Au<sub>3</sub>MgZn<sub>2</sub> (P-3m1) by LDA (remark: doubtful: it includes the strain energy of another functional's geometry) -> energy of mixing from AuZn and AuMg in the Pm-3m structure -16.24 meV/atom